First-principles data

P in place of Al at the coincident-lattice interface between the Al-terminated (001) face of θ-CuAl₂ and the Ta-terminated (0001) face of WC-type TaN, area per solute 1.08 nm², supercell with 3:15 surface cells, rotation angle 15°, in-plane strains in TaN of 0.1% and -3.7%; r²SCAN (remark: not checked against measurements; an idealized interface, with no sites tried inside the TaN; may depend strongly on the coverage; the host has moments that may be an artifact; the conductor would break within itself first; the fracture surfaces are metastable); E_seg^FS, substitutional solute from bulk CuAl₂ to the CuAl₂ fracture surface (negative = bound): -2.01 eV